First-principles data

1. Mn4FePtNi4 (P4mm): OFR2 (remark: doubtful: it includes the strain energy of another functional's geometry) energy of formation -0.08 eV per atom
2. MnNi2In3 (P4/mmm), at 6 GPa: HSE06 net moment 0.00 μB per atom
3. BiNS2F6 (Cmmm): HLE17 (remark: doubtful) mean electron mass 3.84 electron masses
4. ScPdNS (P4/mmm), on the lattice of ScNiNS: HSE06 density of states within about 0.2 eV of the Fermi level 0.175 states/eV per atom, mean Fermi velocity 12.14 10⁵ m/s
5. Sn3Te4 (P2_1/c): r²SCAN+rVV10 calculated band gap 0.00 eV
6. URhSn5 (P4/mmm): PET-OMat-S (machine-learned potential) lowest optical phonon at the zone centre (negative if imaginary) 42.39 cm⁻¹
7. Sc4SiPS2 (Cccm): r2SCAN (remark: doubtful: it includes the strain energy of another functional's geometry) energy relative to the I-4m2 order 1.879 meV/atom
8. Nb2CoAl4 (Cm): PET-OMat-S (machine-learned potential) shear modulus (Hill average) 49.55 GPa, Young's modulus (Hill average) 131.3 GPa, Poisson's ratio (Hill average) 0.325, longitudinal speed of sound in a polycrystal 5.949 km/s, transverse speed of sound in a polycrystal 3.032 km/s, elastic Debye temperature 405.5 K
9. MnPt7 (I4/mmm): PBEsol energy of formation -0.17 eV per atom
10. CsHgN3O6 (R3), -1.5% biaxial strain in the (0001) plane: TASK (remark: doubtful) hole mass (harmonic mean over directions) 1.327 m_e
11. FeCoNi6 (P4/mmm): PET-OMat-S (machine-learned potential) lowest optical phonon at the zone centre (negative if imaginary) 141.7 cm⁻¹
12. TiMo7 (Cmmm): EAM (force field) (remark: without LO-TO splitting) top optical phonon 291 cm⁻¹
13. CoAgAu5 (R3m), spins ferromagnetic: v2-sregTM density of states within about 0.4 eV of the Fermi level 0.452 states/eV per atom, spin polarisation near the Fermi level -40.03 %, largest spin moment on one atom 1.925 μB
14. PtCo2 (Fd-3m): LDA density of states within about 0.2 eV of the Fermi level 1.449 states/eV per atom, spin polarisation near the Fermi level -81.55 %, largest spin moment on one atom 1.743 μB
15. C18H8N4O2 (C2/m), at 6 GPa: B1WC calculated band gap 2.28 eV
16. CuInGe2O6 (R3), on the lattice of CuInSi2O6: HSE06 calculated band gap 1.70 eV
17. C18H4Cl4As4S4 (P-1), +3% uniaxial strain along [001]: r²SCAN+D4 mean electron mass 2.35 electron masses
18. rock-salt LuBi (Fm-3m), -1% uniaxial strain along [001]: PET-OMAD-S (machine-learned potential) energy relative to the unstrained cell 1.037 meV/atom, uniaxial stress, positive in tension -1.124 GPa
19. CsSbF4 (C2), on the lattice of CsAsF4: SCAN+rVV10 (remark: doubtful) hole mass (harmonic mean over directions) 3.841 m_e
20. C6H8Br2N2Ni (P2/c): LDA (remark: doubtful) hole mass (harmonic mean over directions) 2.799 m_e
21. Sc4PdCu2Ga (R-3m): PET-OMAD-S (machine-learned potential) (remark: without LO-TO splitting) top optical phonon 237 cm⁻¹
22. RuCo4Ni (P3m1): LDA net moment 0.97 μB per atom
23. CClN (Pmmn), at 1.5 GPa: LDA lowest optical phonon at the zone centre (negative if imaginary) 93.75 cm⁻¹
24. ordered Rb1.5KLi0.5P (R-3m): HSE06 (remark: doubtful) hole mass (harmonic mean over directions) 1.669 m_e